DFT-r2SCAN run on TiHfN [P-3m1], (10-13) slab finished: surface formation energy = 2.00 J m⁻²
DFT-r2SCAN run on Sr5Si2N6 [C2/c], (112) slab finished: surface formation energy = 1.02 J m⁻²
DFT-r2SCAN run on HfNi2Si2 [I4/mmm], (104) surface, no spin finished: surface formation energy = 1.97 J m⁻²
DFT-r2SCAN run on ZrRhP [Pnma], (013) surface finished: surface formation energy = 2.02 J m⁻²
r²SCAN+rVV10 run on CaBe2Ge2-type Pt2LaGe2, (101) slab finished: surface formation energy = 1.45 J m⁻²
DFT-r2SCAN run on Sc2Au2Sn [P4/mbm], (210) surface finished: surface formation energy = 1.23 J m⁻²
DFT-r2SCAN run on cubic LaAlO3 [Pm-3m], (310) surface finished: surface formation energy = 1.80 J m⁻²
DFT-r2SCAN run on SnAgLa3S7 [P6_3], (10-12) slab finished: surface formation energy = 0.65 J m⁻²
DFT-r2SCAN run on AlPr7Cs24O24 [Cm], (010) slab (remark: perhaps lowered by a distortion) finished: surface formation energy = 0.26 J m⁻²
DFT-r2SCAN run on TlCuHfSe3 [Cmcm], (010) surface (remark: may be polar) finished: surface formation energy = 0.45 J m⁻²
DFT-r2SCAN run on ScRbO2 [R-3m], (0001) slab finished: surface formation energy = 0.62 J m⁻²
DFT-r2SCAN run on Pr2Ir3Al [P63/mmc], (10-12) surface finished: surface formation energy = 1.50 J m⁻²
DFT-r2SCAN run on half-Heusler PdErSb, (210) slab finished: surface formation energy = 1.31 J m⁻²
r²SCAN+rVV10 run on Cd5OS4 [I-4], (130) surface finished: surface formation energy = 0.76 J m⁻²
r²SCAN+rVV10 run on TmSb15Br48 [Cm], (20-1) surface finished: surface formation energy = 0.14 J m⁻²
DFT-r2SCAN run on PtAgO2 [P2/m], (10-1) slab (remark: may be polar) finished: surface formation energy = 0.77 J m⁻²
DFT-r2SCAN run on Ni3Ta2Ge [P6_3/mmc], (11-20) slab finished: surface formation energy = 2.37 J m⁻²
r²SCAN+rVV10 run on HfTi2O6 [Pbcn], (311) surface finished: surface formation energy = 1.43 J m⁻²
DFT-r2SCAN run on Ir5Mn [P2/m], (111) slab finished: surface formation energy = 2.37 J m⁻²
r²SCAN+rVV10 run on A15 Nb3Te, (100) slab finished: surface formation energy = 2.20 J m⁻²
DFT-r2SCAN run on Ir2Ti2La [I4/mmm], (104) slab finished: surface formation energy = 1.70 J m⁻²
DFT-r2SCAN run on ErPt5 [P6/mmm], (11-21) surface finished: surface formation energy = 1.56 J m⁻²
DFT-r2SCAN run on Ni4Mn2Zr3 [P-1], (1-20) slab finished: surface formation energy = 2.10 J m⁻²
DFT-r2SCAN run on VZr16Pb15O48 [P1], (012) slab finished: surface formation energy = 1.10 J m⁻²